An O_i center in m-HfO2 (total magnetic moment 1 μB for q = +1 and 0 μB for q = 0) was studied in DD-r²SCAN (remark: the host also self-traps holes; such values missed their lab check), where its vertical photoionisation energy for hole release from charge state +1 equals 3.19 eV.